Relaxed structures from a DFT study of an O vacancy holding one H in amorphous In2O3 (in cells of 150 atoms)

They can include metastable forms and reference structures, such as a clean host or a free molecule. Learned potentials proposed many of the starting structures, and made any amorphous part.

A periodic cell (HIn60O89, charge +1), relaxed in r2SCAN:
150
Lattice="12.5541 0 0 0 12.5541 0 0 0 12.5541" pbc="T T T"
In 5.18 5.81 0.017
In 8.317 0.166 0.089
In 1.546 0.342 0.079
O 1.284 10.713 0.118
O 7.911 10.442 0.471
O 2.45 8.119 0.56
In 9.833 9.132 0.656
In 3.337 10.158 0.853
O 2.215 3.014 1.141
O 3.196 12.313 1.144
O 8.318 2.924 1.229
In 0.569 9.138 1.186
O 11.31 2.202 1.268
O 5.234 2.485 1.255
O 11.801 7.578 1.262
O 5.94 7.41 1.403
In 1.989 6.186 1.501
In 8.221 6.306 1.512
In 11.345 12.502 1.559
In 5.129 0.265 1.714
In 6.726 9.316 1.739
O 0.095 5.017 1.755
O 3.949 5.412 1.798
O 9.286 0.029 1.925
O 11.334 10.297 1.895
O 0.73 0.616 2.153
O 8.628 8.292 2.247
O 5.032 10.587 2.163
In 0.505 2.95 2.336
In 9.932 3.255 2.526
In 3.695 3.203 2.58
O 9.859 5.37 2.561
O 1.927 10.054 2.618
In 6.817 2.975 2.676
O 6.92 5.151 2.802
In 11.722 6.37 3.129
O 6.635 0.776 3.162
In 5.26 6.566 3.19
O 1.522 7.079 3.312
In 2.229 12.169 3.29
O 3.807 1.024 3.385
H 11.164 12.3 3.65
O 7.187 10.123 3.674
In 8.213 11.979 3.655
O 11.589 2.816 3.908
O 2.013 3.692 3.892
In 11.383 9.924 3.948
O 5.173 3.252 4.082
O 8.416 3.191 4.199
O 10.82 7.919 4.227
O 4.425 8.389 4.28
In 2.252 8.973 4.416
In 5.189 10.307 4.414
O 7.001 7.214 4.5
In 8.587 8.625 4.45
In 8.001 5.316 4.706
O 9.584 10.552 4.754
In 11.76 0.854 4.902
In 5.278 1.151 4.914
O 4.325 5.812 4.918
O 3.17 10.996 4.882
O 1.304 0.645 5.038
In 2.087 5.744 4.957
O 12.441 5.642 5.06
O 0.455 9.972 5.106
O 8.495 0.378 5.455
O 5.816 11.825 5.643
In 2.033 2.555 5.704
O 9.758 5.287 5.722
In 11.327 3.941 5.81
O 2.171 7.586 5.955
In 4.953 4.129 6.09
In 5.409 7.307 6.11
In 8.354 2.294 6.175
O 10.552 1.997 6.29
In 11.06 6.94 6.261
O 6.222 2.38 6.371
O 6.712 5.317 6.445
O 9.252 8.021 6.358
O 3.687 1.542 6.452
O 11.55 11.986 6.543
O 2.711 4.45 6.613
O 6.288 9.107 6.706
In 9.492 11.683 6.712
In 2.592 12.077 6.681
O 0.374 3.007 6.857
In 12.543 10.208 7.175
O 12.188 8.142 7.58
O 1.999 10.227 7.63
In 6.176 11.164 7.612
O 11.571 5.215 7.724
In 2.423 8.098 7.888
In 7.997 8.436 7.87
O 1.171 0.65 7.976
In 11.682 1.267 7.99
O 4.384 7.028 7.959
O 8.339 10.534 7.966
O 8.562 3.052 8.11
In 1.016 4.655 8.098
O 4.142 12.037 8.122
In 5.078 1.627 8.199
O 6.793 0.5 8.338
O 5.182 3.937 8.336
In 7.23 4.671 8.457
O 9.919 0.19 8.646
O 6.993 6.876 8.947
O 1.931 6.349 9.049
O 11.614 10.401 9.102
In 3.823 5.191 9.29
O 5.689 10.142 9.367
In 8.296 1.302 9.515
O 2.229 3.671 9.524
In 10.633 4.556 9.509
In 2.069 1.453 9.626
O 11.588 2.677 9.551
In 11.485 8.131 9.578
O 9.364 8.45 9.564
In 5.264 8.081 9.691
O 3.157 8.862 9.734
In 9.594 10.74 9.784
In 3.551 10.937 9.827
O 8.677 5.063 9.99
O 4.123 1.462 10.1
O 11.543 6.234 10.379
O 6.987 2.769 10.536
O 1.873 12.049 10.528
O 8.078 11.846 10.684
In 8.203 7.029 10.799
O 4.214 6.623 10.884
In 2.133 7.493 11.031
O 0.401 8.656 10.975
In 0.055 10.796 10.955
O 6.683 8.407 11.293
In 6.504 10.564 11.318
O 9.312 1.639 11.425
O 1.1 2.066 11.454
O 4.306 4.092 11.525
In 11.398 2.12 11.624
O 10.587 10.164 11.597
In 5.342 2.199 11.654
In 2.226 3.817 11.745
O 4.452 10.505 11.715
In 8.432 3.691 11.799
O 10.584 4.135 11.819
O 11.934 0.07 12.078
O 1.409 5.719 12.053
O 7.239 5.452 12.326
In 11.549 5.939 12.443
O 6.225 0.31 12.451
O 9.51 7.1 12.462

A periodic cell (HIn60O89, charge +1), relaxed in HSE06:
150
Lattice="12.5541 0 0 0 12.5541 0 0 0 12.5541" pbc="T T T"
In 5.189 5.81 0.008
In 8.3 0.141 0.074
In 1.53 0.32 0.083
O 1.274 10.695 0.119
O 2.441 8.137 0.548
O 7.891 10.407 0.458
In 9.834 9.132 0.658
In 3.337 10.171 0.849
O 3.189 12.315 1.14
O 2.203 3.054 1.159
In 0.581 9.153 1.233
O 11.307 2.207 1.281
O 5.229 2.493 1.268
O 8.322 2.958 1.252
O 11.819 7.595 1.255
O 5.945 7.421 1.414
In 2.001 6.202 1.489
In 8.223 6.311 1.515
In 11.335 12.512 1.568
In 5.12 0.278 1.715
O 0.102 5.039 1.744
O 3.961 5.436 1.786
In 6.724 9.32 1.759
O 11.336 10.302 1.914
O 9.271 12.541 1.902
O 0.725 0.607 2.151
O 8.626 8.299 2.25
O 5.029 10.594 2.162
In 0.497 2.969 2.336
In 9.934 3.279 2.533
O 9.889 5.381 2.513
In 3.691 3.209 2.579
O 1.945 10.057 2.628
In 6.813 2.983 2.683
O 6.939 5.162 2.818
In 11.734 6.377 3.125
O 6.623 0.778 3.172
In 5.271 6.566 3.188
O 1.54 7.074 3.306
In 2.22 12.18 3.298
O 3.804 1.017 3.384
O 7.176 10.141 3.677
In 8.21 11.99 3.654
H 11.118 12.345 3.659
O 11.586 2.83 3.905
O 2.017 3.688 3.894
In 11.359 9.915 3.956
O 5.161 3.254 4.079
O 8.408 3.203 4.205
O 10.816 7.913 4.215
O 4.427 8.415 4.304
In 8.568 8.636 4.445
In 2.245 8.985 4.436
In 5.164 10.336 4.391
O 6.996 7.217 4.501
In 7.998 5.324 4.722
O 9.571 10.551 4.752
In 11.761 0.866 4.913
In 5.26 1.146 4.914
O 4.337 5.83 4.914
O 3.146 11.01 4.888
O 1.29 0.656 5.041
In 2.094 5.752 4.953
O 12.445 5.649 5.055
O 0.429 9.955 5.099
O 8.496 0.381 5.452
In 2.04 2.553 5.697
O 9.776 5.277 5.694
O 5.784 11.819 5.654
In 11.345 3.944 5.815
O 2.158 7.588 5.959
In 4.962 4.143 6.082
In 5.419 7.332 6.093
In 8.339 2.292 6.161
In 11.04 6.936 6.237
O 10.564 2.006 6.296
O 9.216 7.982 6.327
O 6.195 2.369 6.361
O 6.721 5.301 6.435
O 3.667 1.513 6.46
O 11.541 11.981 6.544
O 2.727 4.445 6.588
O 6.306 9.098 6.744
In 9.491 11.7 6.715
In 2.585 12.07 6.707
O 0.392 3.019 6.847
In 12.526 10.197 7.171
O 12.093 8.158 7.56
O 1.976 10.205 7.6
In 6.173 11.154 7.619
O 11.588 5.202 7.745
O 4.407 7.035 7.936
In 2.47 8.099 7.881
In 8.021 8.438 7.867
O 1.157 0.658 8.005
In 11.673 1.27 8.001
O 8.363 10.533 7.96
O 8.505 3.025 8.089
In 1.039 4.656 8.08
O 4.128 12.011 8.143
In 5.073 1.621 8.186
O 5.19 3.954 8.332
O 6.772 0.487 8.356
In 7.24 4.677 8.444
O 9.905 0.204 8.642
O 7.028 6.861 8.928
O 1.958 6.348 9.02
O 11.611 10.423 9.104
In 3.824 5.175 9.296
O 5.699 10.124 9.367
In 8.283 1.3 9.515
O 2.22 3.677 9.529
In 10.667 4.569 9.543
In 2.075 1.442 9.646
O 11.557 2.663 9.571
In 11.481 8.129 9.569
O 9.369 8.446 9.562
In 5.287 8.056 9.658
O 3.191 8.854 9.725
In 9.605 10.739 9.781
In 3.572 10.922 9.853
O 8.694 5.041 9.984
O 4.128 1.496 10.081
O 11.528 6.254 10.418
O 1.89 12.034 10.542
O 7.001 2.754 10.568
O 8.077 11.812 10.688
In 8.221 7.01 10.787
O 4.233 6.606 10.865
O 0.447 8.669 10.871
In 2.148 7.495 11.021
In 0.061 10.778 10.953
O 6.687 8.365 11.256
In 6.522 10.501 11.303
O 9.304 1.618 11.437
O 1.115 2.056 11.468
O 4.305 4.083 11.543
In 11.386 2.107 11.636
O 10.596 10.139 11.593
In 5.345 2.202 11.656
O 4.478 10.507 11.729
In 8.437 3.682 11.81
In 2.23 3.815 11.752
O 10.585 4.13 11.829
O 1.451 5.725 12.048
O 11.933 0.066 12.093
O 7.244 5.449 12.337
O 6.226 0.342 12.475
In 11.525 5.941 12.471
O 9.5 7.109 12.469

A periodic cell (HIn60O89, net moment 1 μB), relaxed in r2SCAN:
150
Lattice="12.5541 0 0 0 12.5541 0 0 0 12.5541" pbc="T T T"
In 1.51 0.338 0.092
O 1.261 10.692 0.067
O 7.668 10.174 0.287
O 2.437 8.108 0.536
In 9.649 9.411 0.629
In 3.281 10.159 0.837
In 0.497 9.094 1.086
O 3.177 12.308 1.135
O 11.402 2.237 1.22
O 8.36 2.539 1.209
O 2.302 2.89 1.161
O 5.308 2.414 1.335
O 12.086 7.3 1.306
In 8.294 6.322 1.434
O 5.918 7.363 1.37
O 9.272 11.863 1.415
In 1.925 6.222 1.573
In 11.274 12.538 1.595
In 5.141 0.23 1.742
O 3.954 5.395 1.822
In 6.634 9.255 1.769
O 11.334 10.189 1.806
O 9.983 5.161 2.049
O 0.289 4.941 2.054
O 0.716 0.62 2.163
O 8.622 8.282 2.209
O 4.998 10.598 2.155
In 0.62 2.907 2.382
In 9.996 2.997 2.612
In 3.77 3.248 2.587
O 1.843 10.078 2.61
In 6.903 2.938 2.682
O 7.034 5.128 2.773
O 6.771 0.711 3.185
In 11.551 6.194 3.171
In 5.351 6.53 3.177
In 2.216 12.183 3.299
O 10.121 0.814 3.389
O 3.88 0.946 3.395
O 1.917 7.079 3.442
In 8.455 12.001 3.398
O 7.266 10.181 3.589
H 12.107 11.763 3.769
In 11.512 10.011 3.923
O 11.787 2.89 3.978
O 2.187 3.669 4.013
O 5.283 3.201 4.097
O 10.87 8.006 4.113
O 4.526 8.471 4.109
O 8.479 3.214 4.204
In 8.652 8.664 4.382
In 2.31 8.975 4.358
In 5.288 10.382 4.396
O 7.075 7.219 4.542
In 8.115 5.393 4.626
O 9.607 10.672 4.736
In 11.725 0.85 4.77
In 5.322 1.113 4.904
O 10.149 5.49 4.916
O 3.211 10.992 4.895
In 2.265 5.718 5.035
O 4.565 5.812 4.964
O 1.324 0.706 5.075
O 0.125 5.798 5.194
O 0.45 9.634 5.272
O 6.006 11.847 5.65
In 11.463 4.05 5.757
In 2.07 2.61 5.865
O 2.682 7.689 6.015
In 5.18 4.093 6.06
In 4.941 7.59 6.064
In 11.199 7.076 6.159
O 10.476 2.127 6.262
In 8.356 2.637 6.282
O 9.319 7.997 6.303
O 6.311 2.211 6.401
O 7.275 4.718 6.426
O 3.734 1.492 6.46
O 11.47 12.097 6.492
O 6.199 9.15 6.62
In 9.337 11.92 6.628
O 3.044 4.424 6.658
In 2.575 12.106 6.663
O 0.414 3.215 6.973
In 12.457 10.331 7.178
O 11.18 5.24 7.612
In 6.141 11.137 7.634
O 12.321 8.151 7.65
In 7.95 8.428 7.725
O 1.903 10.341 7.725
O 1.16 0.766 7.926
In 11.664 1.364 7.917
In 2.044 8.153 7.897
O 8.339 10.543 7.858
O 4.378 6.913 7.962
O 4.127 11.986 8.116
In 5.057 1.585 8.21
O 8.689 3.138 8.34
O 5.243 3.898 8.318
O 6.76 0.456 8.408
O 9.92 0.25 8.613
In 0.481 4.658 8.617
In 7.16 4.713 8.587
In 3.582 5.139 8.815
O 7.001 6.889 8.808
O 1.731 6.329 8.962
O 11.57 10.396 9.072
O 5.639 10.015 9.314
In 10.278 4.455 9.415
In 8.274 1.287 9.524
O 11.703 2.856 9.477
O 9.322 8.447 9.468
In 2.033 1.474 9.639
O 2.154 3.706 9.565
In 5.143 7.942 9.639
In 11.416 8.084 9.614
O 3.037 8.77 9.671
In 9.541 10.75 9.696
In 3.409 10.851 9.755
O 4.08 1.496 10.084
O 8.498 5.136 10.144
O 11.567 6.052 10.202
O 1.799 12.055 10.48
O 6.992 2.684 10.639
O 8.025 11.821 10.655
O 4.066 6.437 10.787
In 8.153 7.132 10.774
In 12.54 10.809 10.947
In 2.093 7.391 11.038
O 0.331 8.586 11.007
O 6.472 8.232 11.244
In 6.386 10.501 11.242
O 9.391 1.659 11.326
O 1.099 2.089 11.468
O 10.54 10.138 11.474
In 11.447 2.166 11.617
O 4.337 10.473 11.64
In 5.301 2.142 11.698
O 4.346 3.989 11.725
O 10.512 4.127 11.739
In 2.292 3.824 11.799
In 8.399 3.656 11.909
O 11.925 0.082 12.081
O 1.317 5.652 12.098
O 6.158 0.249 12.429
O 7.219 5.377 12.424
In 11.447 5.923 12.384
O 9.555 7.241 12.371
In 8.248 0.326 12.529
In 5.142 5.81 12.524

A periodic cell (HIn60O89, net moment 1 μB), relaxed in HSE06:
150
Lattice="12.5541 0 0 0 12.5541 0 0 0 12.5541" pbc="T T T"
In 1.492 0.315 0.097
O 1.239 10.673 0.082
O 7.671 10.153 0.284
O 2.413 8.123 0.541
In 9.652 9.402 0.62
In 3.274 10.168 0.834
O 3.17 12.306 1.126
O 11.406 2.251 1.222
O 8.361 2.572 1.221
O 2.287 2.946 1.177
In 0.504 9.11 1.157
O 12.075 7.316 1.279
O 5.295 2.412 1.354
In 8.265 6.329 1.439
O 5.942 7.367 1.39
O 9.262 11.9 1.399
In 1.93 6.232 1.579
In 11.268 12.552 1.597
In 5.128 0.235 1.749
O 3.965 5.422 1.827
In 6.645 9.262 1.778
O 11.319 10.192 1.819
O 0.301 4.974 2.098
O 9.958 5.178 2.076
O 4.994 10.592 2.147
O 0.715 0.621 2.16
O 8.631 8.29 2.199
In 0.61 2.931 2.379
In 9.99 3.001 2.607
In 3.773 3.284 2.575
O 1.85 10.078 2.628
In 6.897 2.933 2.688
O 7.025 5.118 2.781
O 6.769 0.707 3.196
In 11.531 6.205 3.158
In 5.371 6.545 3.195
In 2.201 12.187 3.313
O 10.132 0.808 3.384
O 3.886 0.902 3.409
In 8.457 12.008 3.379
O 1.951 7.088 3.452
O 7.256 10.19 3.588
H 12.12 11.768 3.769
In 11.489 10.026 3.934
O 11.782 2.893 3.97
O 2.201 3.675 4.012
O 5.265 3.191 4.095
O 10.877 8.005 4.1
O 4.527 8.483 4.147
O 8.482 3.209 4.2
In 8.656 8.67 4.367
In 2.296 8.98 4.388
In 5.263 10.397 4.369
O 7.124 7.213 4.505
In 8.134 5.385 4.608
O 9.592 10.677 4.717
In 11.718 0.862 4.774
In 5.321 1.105 4.908
O 10.156 5.487 4.937
O 3.177 10.986 4.906
In 2.269 5.723 5.035
O 4.583 5.832 4.975
O 1.313 0.709 5.084
O 0.133 5.807 5.205
O 0.42 9.625 5.274
O 5.943 11.825 5.664
In 2.095 2.602 5.836
In 11.481 4.055 5.751
In 5.196 4.098 6.045
In 11.202 7.081 6.141
In 4.91 7.605 6.092
O 2.676 7.692 6.053
O 10.487 2.146 6.266
In 8.358 2.641 6.276
O 9.338 8.021 6.291
O 6.314 2.207 6.385
O 7.282 4.711 6.398
O 3.727 1.473 6.474
O 11.45 12.1 6.483
O 3.062 4.414 6.635
In 9.327 11.923 6.63
O 6.2 9.12 6.664
In 2.57 12.099 6.683
O 0.44 3.201 6.935
In 12.437 10.347 7.173
O 11.218 5.22 7.631
O 12.293 8.164 7.64
In 6.13 11.129 7.643
In 7.969 8.436 7.711
O 1.868 10.335 7.712
In 11.653 1.366 7.921
In 1.977 8.157 7.912
O 8.339 10.552 7.857
O 1.133 0.752 7.967
O 4.445 6.849 7.971
O 4.109 11.964 8.136
In 5.059 1.588 8.203
O 8.67 3.138 8.327
O 5.265 3.898 8.306
O 6.746 0.454 8.413
In 7.178 4.732 8.549
O 9.907 0.266 8.606
In 0.518 4.606 8.564
In 3.584 5.119 8.785
O 7.054 6.883 8.79
O 1.732 6.298 8.929
O 11.556 10.427 9.067
O 5.633 10.005 9.319
In 10.3 4.476 9.43
In 8.267 1.295 9.515
O 11.704 2.868 9.472
O 9.322 8.465 9.461
O 2.167 3.693 9.56
In 5.156 7.918 9.624
In 11.406 8.108 9.598
O 3.059 8.743 9.635
In 2.045 1.443 9.657
In 9.542 10.756 9.696
In 3.425 10.82 9.769
O 4.088 1.518 10.071
O 8.497 5.116 10.137
O 11.496 6.111 10.234
O 1.82 12.025 10.5
O 7.008 2.645 10.682
In 8.174 7.122 10.745
O 8.018 11.799 10.655
O 4.077 6.445 10.81
O 0.39 8.61 10.884
In 12.548 10.789 10.945
In 2.111 7.393 11.044
O 6.496 8.212 11.206
In 6.397 10.449 11.236
O 9.398 1.65 11.322
O 1.114 2.077 11.475
O 10.552 10.11 11.467
In 11.448 2.166 11.621
O 4.351 10.445 11.649
In 5.299 2.14 11.704
O 10.517 4.13 11.747
In 2.289 3.826 11.793
O 4.338 3.976 11.755
In 8.402 3.654 11.912
O 11.927 0.082 12.088
O 1.345 5.658 12.104
O 7.214 5.363 12.435
In 11.401 5.962 12.368
O 9.523 7.237 12.375
O 6.157 0.27 12.458
In 8.235 0.325 12.502
In 5.146 5.796 12.533

A periodic cell (HIn60O89, charge -1), relaxed in r2SCAN:
150
Lattice="12.5541 0 0 0 12.5541 0 0 0 12.5541" pbc="T T T"
O 1.275 10.684 0.048
In 1.512 0.334 0.086
O 7.681 10.23 0.283
O 2.453 8.113 0.527
In 9.675 9.388 0.622
In 3.292 10.172 0.838
In 0.515 9.086 1.083
O 3.192 12.324 1.125
O 11.411 2.251 1.229
O 2.317 2.898 1.165
O 5.331 2.419 1.343
O 8.394 2.641 1.278
O 12.081 7.304 1.292
O 5.95 7.376 1.357
In 8.312 6.312 1.452
O 9.293 11.86 1.47
In 11.28 0.013 1.626
In 1.945 6.225 1.559
In 5.16 0.243 1.754
O 3.972 5.41 1.803
In 6.656 9.278 1.77
O 11.359 10.18 1.791
O 0.31 4.944 2.033
O 10.045 5.189 2.004
O 5.008 10.606 2.148
O 0.734 0.628 2.161
O 8.631 8.297 2.184
In 0.632 2.912 2.386
In 10.013 3.031 2.649
In 3.784 3.263 2.582
O 1.861 10.089 2.596
In 6.922 2.943 2.721
O 7.078 5.126 2.803
O 6.777 0.725 3.217
In 11.587 6.204 3.173
In 5.386 6.539 3.159
In 2.227 12.195 3.302
O 10.143 0.844 3.41
O 3.892 0.949 3.402
O 1.863 7.099 3.418
In 8.472 12.026 3.447
O 7.262 10.2 3.596
H 12.109 11.776 3.773
In 11.518 10.009 3.908
O 11.8 2.92 3.974
O 2.195 3.674 4.017
O 5.278 3.22 4.088
O 10.871 8 4.107
O 4.526 8.479 4.099
O 8.475 3.196 4.307
In 2.318 8.98 4.347
In 8.66 8.662 4.37
In 5.288 10.38 4.408
O 7.084 7.234 4.488
In 8.086 5.356 4.734
O 9.623 10.626 4.697
In 11.741 0.856 4.808
In 5.317 1.147 4.929
O 10.137 5.478 4.913
O 4.502 5.826 4.886
O 3.2 10.998 4.891
In 2.253 5.734 5.015
O 1.333 0.723 5.083
O 0.116 5.809 5.175
O 0.458 9.633 5.254
O 5.944 11.86 5.669
In 11.473 4.057 5.785
In 2.069 2.637 5.892
In 5.148 4.131 6.05
In 4.984 7.545 6.04
O 2.684 7.689 5.993
In 11.177 7.068 6.149
In 8.43 2.133 6.218
O 10.661 2.129 6.289
O 9.294 7.967 6.298
O 6.305 2.304 6.403
O 3.726 1.504 6.473
O 6.982 5.106 6.469
O 11.436 12.051 6.513
O 6.189 9.146 6.604
In 9.25 11.966 6.569
O 3.073 4.458 6.657
In 2.577 12.112 6.663
O 0.485 3.342 7.009
In 12.443 10.304 7.164
O 11.151 5.262 7.617
O 12.329 8.127 7.631
In 6.134 11.144 7.641
In 7.934 8.414 7.725
O 1.895 10.343 7.713
O 8.335 10.529 7.829
O 1.171 0.801 7.914
In 2.082 8.157 7.881
In 11.661 1.287 7.968
O 4.343 6.944 7.95
O 4.116 11.996 8.127
In 5.053 1.628 8.22
O 8.663 3.092 8.208
O 6.739 0.476 8.401
O 5.215 3.88 8.373
In 7.159 4.675 8.517
O 9.94 0.217 8.695
In 0.458 4.707 8.67
In 3.579 5.146 8.811
O 6.986 6.905 8.852
O 1.737 6.358 8.978
O 11.589 10.347 9.081
O 5.618 9.996 9.294
In 10.25 4.4 9.373
In 8.274 1.282 9.521
O 11.678 2.818 9.488
O 9.341 8.417 9.463
In 2.027 1.496 9.644
O 2.146 3.727 9.587
In 5.141 7.934 9.636
In 11.431 8.033 9.593
In 9.55 10.731 9.645
O 3.021 8.783 9.683
In 3.388 10.863 9.753
O 4.072 1.492 10.103
O 8.479 5.089 10.097
O 11.591 5.991 10.195
O 1.771 12.066 10.467
O 7 2.676 10.626
O 7.978 11.761 10.583
O 4.069 6.441 10.786
In 8.146 7.09 10.764
In 2.084 7.397 11.036
O 0.294 8.568 11.033
In 12.516 10.801 10.959
In 6.371 10.448 11.221
O 6.477 8.232 11.256
O 9.356 1.593 11.377
O 1.094 2.095 11.478
O 10.495 10.216 11.485
In 11.424 2.146 11.628
O 4.331 10.483 11.63
In 5.317 2.133 11.705
O 4.366 3.986 11.736
O 10.484 4.101 11.721
In 2.308 3.823 11.804
In 8.389 3.619 11.931
O 11.931 0.079 12.106
O 1.333 5.652 12.093
O 6.174 0.249 12.44
O 7.243 5.392 12.409
In 11.429 5.883 12.412
O 9.561 7.232 12.351
In 8.262 0.123 12.479
In 5.16 5.816 12.511

A periodic cell (HIn60O89, charge -1), relaxed in HSE06:
150
Lattice="12.5541 0 0 0 12.5541 0 0 0 12.5541" pbc="T T T"
In 1.495 0.314 0.088
O 1.255 10.667 0.056
O 7.682 10.215 0.285
O 2.433 8.126 0.53
In 9.674 9.378 0.608
In 3.285 10.181 0.836
In 0.52 9.095 1.133
O 3.181 12.322 1.114
O 11.411 2.259 1.233
O 2.302 2.945 1.181
O 8.391 2.678 1.291
O 12.084 7.306 1.265
O 5.315 2.42 1.359
O 5.942 7.388 1.373
In 8.307 6.307 1.456
O 9.286 11.902 1.452
In 11.274 0.029 1.626
In 1.949 6.236 1.564
In 5.142 0.25 1.756
O 3.979 5.431 1.808
In 6.661 9.28 1.773
O 11.341 10.172 1.796
O 0.328 4.969 2.073
O 10.016 5.192 2.061
O 5.004 10.605 2.138
O 0.733 0.628 2.159
O 8.632 8.296 2.162
In 0.621 2.932 2.386
In 3.785 3.304 2.569
O 1.865 10.088 2.606
In 6.912 2.938 2.726
In 10.008 3.03 2.652
O 7.066 5.119 2.806
O 6.772 0.719 3.223
In 11.573 6.206 3.161
In 5.408 6.554 3.177
In 2.207 12.198 3.316
O 10.153 0.834 3.412
O 3.897 0.901 3.414
O 1.909 7.108 3.425
In 8.47 12.03 3.423
O 7.249 10.203 3.588
H 12.119 11.776 3.77
In 11.491 10.018 3.909
O 11.794 2.922 3.969
O 2.211 3.681 4.021
O 5.26 3.208 4.084
O 10.866 7.995 4.086
O 4.527 8.5 4.137
O 8.474 3.186 4.303
In 8.663 8.666 4.353
In 2.3 8.986 4.37
In 5.261 10.406 4.37
O 7.135 7.224 4.456
In 8.108 5.347 4.711
O 9.602 10.634 4.672
In 11.732 0.864 4.82
In 5.309 1.135 4.932
O 10.144 5.472 4.949
O 4.524 5.854 4.899
O 3.163 10.995 4.899
In 2.26 5.737 5.012
O 1.319 0.73 5.097
O 0.122 5.824 5.168
O 0.42 9.613 5.247
O 5.893 11.837 5.68
In 11.5 4.061 5.784
In 2.091 2.635 5.873
In 5.174 4.138 6.029
O 2.675 7.694 6.023
In 11.177 7.07 6.128
In 4.94 7.575 6.064
In 8.427 2.136 6.213
O 10.687 2.14 6.301
O 9.319 8.006 6.288
O 6.292 2.288 6.39
O 7.02 5.058 6.44
O 3.712 1.481 6.491
O 11.408 12.045 6.508
O 3.109 4.451 6.632
In 9.232 11.976 6.572
O 6.196 9.114 6.652
In 2.566 12.107 6.684
O 0.53 3.371 6.981
In 12.415 10.309 7.152
O 11.177 5.243 7.63
O 12.306 8.131 7.621
In 6.121 11.134 7.649
In 7.954 8.418 7.713
O 1.853 10.338 7.687
O 8.337 10.536 7.83
In 2.03 8.169 7.892
O 1.14 0.795 7.953
In 11.641 1.276 7.982
O 4.386 6.901 7.961
O 4.095 11.965 8.144
In 5.054 1.635 8.212
O 8.647 3.079 8.203
O 6.716 0.468 8.421
O 5.237 3.884 8.368
In 7.175 4.687 8.489
In 0.477 4.695 8.649
O 9.926 0.224 8.704
In 3.577 5.128 8.773
O 7.027 6.896 8.832
O 1.746 6.345 8.955
O 11.583 10.365 9.077
O 5.616 9.986 9.303
In 10.263 4.402 9.376
In 8.263 1.287 9.517
O 11.67 2.818 9.491
O 9.35 8.419 9.456
O 2.149 3.729 9.587
In 5.157 7.914 9.622
In 11.427 8.041 9.572
In 9.553 10.737 9.643
In 2.032 1.477 9.66
O 3.032 8.773 9.656
In 3.408 10.843 9.778
O 4.075 1.522 10.088
O 8.487 5.072 10.086
O 11.573 6.011 10.192
O 1.79 12.044 10.484
O 7.976 11.74 10.591
O 7.014 2.655 10.666
In 8.166 7.077 10.742
O 4.084 6.46 10.811
In 2.105 7.401 11.038
O 0.326 8.569 10.953
In 12.52 10.78 10.957
O 6.507 8.214 11.222
In 6.388 10.403 11.216
O 9.359 1.593 11.377
O 1.108 2.087 11.486
O 10.503 10.194 11.477
In 11.422 2.149 11.635
O 4.351 10.46 11.644
In 5.316 2.14 11.707
O 10.494 4.112 11.736
In 2.308 3.826 11.801
O 4.36 3.982 11.767
In 8.398 3.622 11.937
O 11.931 0.081 12.11
O 1.355 5.658 12.098
O 9.556 7.221 12.343
O 7.246 5.393 12.417
In 11.424 5.925 12.364
In 8.248 0.129 12.46
O 6.174 0.279 12.465
In 5.166 5.813 12.521
